Formula  Symmetry  Theory  Result
Hf4ZnP  I422  r2SCAN meta-GGA  average DOS within approximately ±0.2 eV of the Fermi level 0.753 states/eV per atom; polarization-averaged intraband plasma energy 3.120 eV; ħω_p,ab 2.846 eV; Drude plasma energy ħω_p along the c axis 3.605 eV; direction-averaged resistivity scaling figure of merit (ρ0λ) 15.36 10⁻¹⁶ Ω m²; basal-plane ρλ 17.40 10⁻¹⁶ Ω m²
TaNb2RuN4  Pmm2  r²SCAN+SOC  average DOS within approximately ±0.2 eV of the Fermi level 0.292 states/eV per atom